Computed values

amorphous In-Ga-O with In:Ga = 1:2, In atom (bonded to 5 O at 2.09 to 2.32 Å), defect-free quenched configuration #5
functional: HSE06 on r2SCAN geometries
remark: such values missed their lab check, which had only other elements; a learned potential made the glass; the sign means little, as η is near 1
¹¹⁵In quadrupole coupling C_Q (eQV_zz/h): 209 MHz

solid C7H20BNSi (SMILES [BH3-][N+]1([Si](C)(C)C)CCCC1), molecular solid, space group: P21/c, formula units per primitive cell: 4
functional: PBE0-D4//rev-vdW-DF2
remark: the same calculation in rev-vdW-DF2 missed its lab check on differences between like compounds; melting and decomposition are ignored
log10(p_vap/Pa) at 25 °C: 1.4
log10(p_vap/Pa) at 50 °C: 2.6
log10(p_vap/Pa) at 100 °C: 4.3
log10(p_vap/Pa) at 150 °C: 5.7
solid–vapour equilibrium temperature at 1 Torr: 313 K

amorphous In-Ga-Zn-O (In:Ga:Zn = 1:1:4), O atom (bonded to 1 In and 3 Zn; 2.67 Å from the defect) (the lower in coupling of 2 such) at an O vacancy with one H 4.2 Å away (charge -1; as H on metal; the missing O was bonded to 4 Zn; the metals nearest to the vacant site are Zn at 1.5 Å, Zn at 1.7 Å, In at 2.1 Å, Zn at 2.7 Å and Zn at 3.3 Å)
functional: HSE06 on r2SCAN geometries
remark: such values missed their lab check; a learned potential made the glass; it may ionize in a larger cell; metals trap two of the electrons, and in HSE06 such forms are almost never as stable as charge +1
C_Q (e²qQ/h) of ¹⁷O: 1.68 MHz

fluorinated β-Ga2O3(010) slab with terminal F at 2.9 per nm² and bridging F at 8.7 per nm², surface F atom (bonded to Ga, and to Hf of the adsorbate; 0.3 Å below the adsorbate-free surface's top heavy atom; one of 3 alike) beside reacted HfCl4 (split into Cl3Hf (on F and Ga) and Cl (on Ga)), at a coverage of 0.73/nm²
functional: HSE06 ΔSCF on r2SCAN+rVV10 geometries
remark: its lab check passed, but had no case like this; the surface is metastable, as it has a lower form; other products may be lower
F 1s core-level binding energy (CLBE, from the surface's pre-adsorption vacuum level, aligned to one measured peak): 692.39 eV

bare MgO(100), ordered monolayer of the thiol C8H18S (R-SH → RS* + H*, R = octyl, H* on a surface anion), 3.25 molecules per nm², 2 per cell
functional: BEEF-vdW on rev-vdW-DF2 geometries
remark: not checked against measurements; protons moved, so the layer isn't quite the equation's product
SAM formation energy per molecule vs the unfunctionalized surface and gas-phase precursor (negative if exothermic): -0.82 eV

TiO2:Mg (rutile, 1 Mg_Ti + 1 V_O in 8 f.u.), most stable candidate in the search, (101) layer of P1 symmetry locked in plane to the MoO2 lattice
functional: r2SCAN+rVV10
remark: not checked against measurements; for one orientation of the dopants; the film keeps a shear from its dopants' order
in-plane film strain due to the basal lattice mismatch (positive if tensile): 5.43 %
strain applied to the film plane via the c lattice parameter (tension positive): -6.75 %

ferroelectric orthorhombic hafnia, defect pair of a C atom occupying an O lattice site and a Si atom occupying a Hf lattice site, charge +1, spin 1/2, on the O site with 4 Hf at a mean 2.18 Å, about C1 symmetry, nucleus: O with 1 C at 1.43 Å and 3 Hf at 2.13 to 2.36 Å, 1.43 Å from the atom with the most spin
functional: DD-PBE0 on HSE06 geometries
remark: the electron may be partly the host's own
isotropic hyperfine interaction with the oxygen-17 nucleus: -7.99 MHz
axial component of the ¹⁷O hyperfine tensor, (A∥ − A_iso)/2: -15.0 MHz
¹⁷O quadrupole coupling constant: -7.43 MHz
spin-up minus spin-down electron count in the atom's Voronoi cell: 0.088 electrons

molybdenum disulphide, primary S recoil, 2H stacking, 3 Mo nearest neighbours, 0 K, 150-atom cell with r2SCAN+rVV10 lattice parameters, initial velocity roughly 3° from [0001], at 47° to a bond, line of flight passing 0.2 Å from the S atom 3.1 Å ahead, individual trajectory for a 32.6 eV recoil
functional: RPBE on r2SCAN geometries
remark: not checked against measurements
total formation energy of the relaxed residual defects: 6.48 eV

Pb/TiN(100) (single adatom, bare surface)
functional: RPBE
remark: the same calculation in r2SCAN+rVV10 missed its lab check on barriers; the program warned about an electronic state
activation energy for adatom hopping along the easiest direction: 0.487 eV

dimerized Si(100) (2×1) fully covered by OH/H pairs, one per dimer, with the OH groups in line along one side of the row, N atom (in C16H41HfN4; bonded to H, 2 C and Hf) of reacted Hf(NEt2)4 (turned into C16H41HfN4 (with H from the slab, on O)), at a coverage of 0.42/nm²
functional: r2SCAN ΔSCF on r2SCAN+rVV10 geometries
remark: its lab check passed, but had no case like this; the surface is metastable, as it has a lower form; other products may be lower
N 1s core-level binding energy (CLBE, from the surface's pre-adsorption vacuum level, aligned to one measured peak): 404.12 eV

nitrogen vacancy with an added hydrogen atom near the interface of Si3N4 deposited on the polar faces of Al0.25Ga0.75N, in Al0.25Ga0.75N, 1.4 Å from the metal-polar Al0.25Ga0.75N(0001)/Si3N4 interface (no. 1)
functional: HISS
remark: one site in one model; not checked against measurements
hydrogen binding energy (positive when bound, relative to the free atom) for a charge-conserving reaction at q = 0: 2.45 eV
hydrogen binding energy (positive when bound, relative to the free atom) for a charge-conserving reaction at q = -1: 1.76 eV
binding energy with respect to free atomic hydrogen for a Fermi level at the Al0.25Ga0.75N conduction-band edge (positive means favourable): 1.87 eV

symmetric [1-10] tilt boundary Σ19 (116) with O solute in its core in body-centred cubic W, interstitial segregant, 1.62 atoms/nm² of boundary
functional: PBEsol + Landauer transport
remark: the same calculation in r2SCAN missed its lab check on pure metals' clean boundaries; the functionals differ widely on the added resistance; may not be converged
Δγ_GB (specific resistance change from the clean GB): 0 fΩ m²
areal resistance: 1.19 fΩ m²
mean probability of electron backscattering at the interface: 53.3 %
Landauer conductance per unit area: 0.4484 ×10¹⁵ S/m²

gas-phase protolysis MoHCp2I + HI → MoCp2I2 + H2
functional: transition-state theory with Eckart tunneling on PW6B95-D3(BJ)//ωB97X-D3(BJ)
remark: the same calculation in ωB97M-V missed its lab check on rates
log10 k_HPL at 100 °C (k in cm³/molecule/s): -24.8
log10 k_HPL at 200 °C (k in cm³/molecule/s): -22.3
log10 k_HPL at 300 °C (k in cm³/molecule/s): -20.6
log10 k_HPL at 400 °C (k in cm³/molecule/s): -19.4

cubic niobium metal (Im-3m, no. 229), H-O interstitial pair, separated by 3.74 Å, 1 host atom adjacent to both, 4 Nb around H, 6 Nb around O, 108-site supercell
functional: RPBE on rescaled r2SCAN geometries
remark: not checked against measurements
E_b (positive if bound): 0.006 eV

B-tantala (C2/c, no. 15), N interstitial defect, under the most favourable growth conditions for the dopant, Δμ_N = -1.03 eV relative to the elemental phase
functional: r2SCAN with HSE06 band edges
remark: a lower state may be missing; not checked against measurements
defect formation energy at the valence band maximum (q = +4): -2.25 eV

otherwise clean AlAs(110) surface, reaction AsH3(g) + Cl* → AsH2* + HCl(g) (exchange with a surface group; the molecule's H atom bonds to the surface group's Cl atom, and the rest of the molecule stays on the surface) at a surface Al atom, adsorbate on an adjacent As: H, cell area: 1.36 nm²
functional: transition-state theory on r2SCAN+rVV10
remark: not checked against measurements; the barrier may be largely the molecule's release from another site; the products lie above the transition state; the saddle may be that of another motion
log10 of the pseudo-first-order rate constant (s⁻¹) for reaction of a free site with the gas at 1 Torr and 400 °C: -4.3
log10 of the pseudo-first-order rate constant (s⁻¹) for reaction of a free site with the gas at 1 Torr and 550 °C: -3.0
log10 of the pseudo-first-order rate constant (s⁻¹) for reaction of a free site with the gas at 1 Torr and 700 °C: -2.1
base-10 logarithm of the forward reaction rate constant (s⁻¹) from the adsorbed complex at 400 °C: -1.2
base-10 logarithm of the forward reaction rate constant (s⁻¹) from the adsorbed complex at 550 °C: 1.4
base-10 logarithm of the forward reaction rate constant (s⁻¹) from the adsorbed complex at 700 °C: 3.2